According to r2SCAN+D3(BJ), ZrV₃S₃Se₅ (Cm, monoclinic) (at the lattice parameters of Hf₃ZrS₃Se₅) has a density of states within about 0.4 eV of the Fermi energy of 0.567 states/eV per atom, a DOS spin polarization near EF of 69.87 % and a highest spin magnetic moment among all atomic sites of 1.591 Bohr magnetons.